First-principles data

InFeB₂O₆ (#148), Mg replacing In, 1 in 7; hybrid DFT (HSE06) (remark: not the ground state; doubtful: the run may have ended in a false, metastable or unconverged electronic or spin state); calculated largest gap near EF 3.365 eV; calculated E_LUMO − E_HOMO 0.000 eV
ordered In₀.₂₅Al₀.₇₅As₀.₇₅Sb₀.₂₅ (#1), neutral Al vacancy (next to 3 As and 1 Sb), 32-atom cell; r²SCAN+rVV10; calculated largest gap near EF 1.048 eV; calculated E_LUMO − E_HOMO 0.000 eV
Ba₂AlSbO₆ (#225); mBJ; calculated largest gap near EF 2.901 eV; calculated E_LUMO − E_HOMO 2.901 eV
Sc11Ti2Cu13O26 (P-1), close pair; r²SCAN0 (remark: doubtful); calculated largest gap near EF 3.549 eV
Cu2ZnGeTe4 (I-42m), Co substituting for Cu, 1 in 8; revPBE0 (remark: doubtful: the moment doesn't fit the electron count, so bands are partly filled on this k-mesh); calculated largest gap near EF 0.372 eV; calculated E_LUMO − E_HOMO 0.000 eV; net magnetic moment of the simulation cell (spin only) 2.75 Bohr magnetons; highest spin magnetic moment among all atomic sites 2.509 Bohr magnetons
VNb₄O₁₂ (#1), Mo replacing Nb (site 2 of 4), 1 in 8; hybrid DFT (HSE06); calculated largest gap near EF 2.176 eV; calculated E_LUMO − E_HOMO 2.176 eV; net magnetic moment of the simulation cell (spin only) 3 Bohr magnetons; highest spin magnetic moment among all atomic sites 1.579 Bohr magnetons
Pb₆SSe₃Te₂ (#99); hybrid DFT (HSE06); calculated largest gap near EF 0.848 eV; calculated E_LUMO − E_HOMO 0.848 eV
ordered Ga₀.₇₅Al₀.₂₅BN₂ (#156), Hg replacing B (site 1 of 4), 25% Hg; hybrid DFT (HSE06); calculated largest gap near EF 0.626 eV; calculated E_LUMO − E_HOMO 0.000 eV